crystal & symmetry & case & method & remark & result \\
\hline
orthorhombic La$_{3}$AlSe$_{6}$ & Cmc2$_{1}$ & arsenic-for-selenium substitution & the study of a defect in DD-RSH-CAM (on r²SCAN's structures) & - & depth of the defect donor level below the conduction band edge (DD-RSH-CAM functional) 1.97 eV; defect acceptor ionization energy E$_{A}$ − E$_{V}$ from DD-RSH-CAM 0.96 eV; deepest defect level from the nearest band edge (DD-RSH-CAM) 0.96 eV \\
orthorhombic AgCu$_{2}$TaTe$_{2}$S$_{2}$ & P222 & interstitial hydrogen atom & the study of a defect in DD-RSH-CAM (with r²SCAN's lattice and size correction) & - & depth of the defect donor level below the conduction band edge (DD-RSH-CAM functional) 1.34 eV; defect acceptor ionization energy E$_{A}$ − E$_{V}$ from DD-RSH-CAM 1.06 eV; deepest defect level from the nearest band edge (DD-RSH-CAM) 1.06 eV; DD-RSH-CAM defect formation energy of the +1 hydrogen interstitial at the valence band edge (relative to gaseous H$_{2}$) 1.24 eV \\
α-copper gallium oxide & - & oxygen-site vacancy & the study of a defect in DD-RSH-CAM (with r²SCAN+rVV10's lattice and size correction) & - & depth of the defect donor level below the conduction band edge (DD-RSH-CAM functional) 1.91 eV; DD-RSH-CAM depth of the deepest anion vacancy defect level, measured from the nearer of the VBM and CBM 1.33 eV \\
rhombohedral NaSiB$_{3}$ & R$\bar{3}$m & interstitial hydrogen atom & the study of a defect in DD-RSH-CAM (with r²SCAN+rVV10's lattice and size correction) & - & depth of the defect donor level below the conduction band edge (DD-RSH-CAM functional) 1.48 eV; defect acceptor ionization energy E$_{A}$ − E$_{V}$ from DD-RSH-CAM 2.14 eV; deepest defect level from the nearest band edge (DD-RSH-CAM) 1.48 eV; DD-RSH-CAM defect formation energy of the +1 hydrogen interstitial at the valence band edge (relative to gaseous H$_{2}$) 0.55 eV \\
monoclinic Na$_{5}$In$_{2}$Ga$_{3}$O$_{10}$ & C2/m & interstitial hydrogen atom & the study of a defect in DD-RSH-CAM (with r²SCAN+rVV10's lattice and size correction) & - & depth of the defect donor level below the conduction band edge (DD-RSH-CAM functional) 0.65 eV; defect acceptor ionization energy E$_{A}$ − E$_{V}$ from DD-RSH-CAM 5.34 eV; deepest defect level from the nearest band edge (DD-RSH-CAM) 0.65 eV; DD-RSH-CAM defect formation energy of the +1 hydrogen interstitial at the valence band edge (relative to gaseous H$_{2}$) -2.77 eV \\
Zn8Ga4TaSb3N16 & P1 & N vacancy & a hydrogen-like model (on r²SCAN's band mass) & a hydrogen-like estimate & depth of the defect donor level below the conduction band edge (DD-RSH-CAM functional) 0.02 eV; DD-RSH-CAM depth of the deepest anion vacancy defect level, measured from the nearer of the VBM and CBM 0.02 eV \\
BiIn2O3F3 & P21/c & interstitial H & a hydrogen-like model (on r²SCAN's band mass) & a hydrogen-like estimate & depth of the defect donor level below the conduction band edge (DD-RSH-CAM functional) 0.01 eV; deepest defect level from the nearest band edge (DD-RSH-CAM) 0.01 eV \\
zinc-blende BeS & F-43m & P on S's site & the study of a defect in DD-RSH-CAM (with r²SCAN's lattice and size correction) & - & depth of the defect donor level below the conduction band edge (DD-RSH-CAM functional) 3.97 eV; defect acceptor ionization energy E$_{A}$ − E$_{V}$ from DD-RSH-CAM 1.70 eV; deepest defect level from the nearest band edge (DD-RSH-CAM) 1.70 eV \\